Computed values

transition-state theory on rev-vdW-DF2//r²SCAN+rVV10 (no better than guessing on published processes) gives the initial uptake of AlCl3 after the inhibitor (dimethylamino)trimethylsilane (100 Pa; a layer with a one-molecule gap in each cell wherever it stays) on adsorbate-free W(110) against non-crystalline Si₃N₄ with 4.3 NH₂ and 4.3 NH per square nanometre (precursor at 10 Pa) (remark: this method missed its lab check on sticking probabilities; first steps on ideal surfaces, not a film's selectivity; one patch of a glass that a learned potential made; the slab has a lower form; this approach missed its lab check on selectivity; uptake on Si3N4 may be too high; uptake on W(110) may be too high) a log10 of the relative uptake rate on W(110) versus Si₃N₄ at 150 °C of 0.0, a log10 of the relative uptake rate on W(110) versus Si₃N₄ at 250 °C of 0.0 and a log10 of the relative uptake rate on W(110) versus Si₃N₄ at 350 °C of 0.0.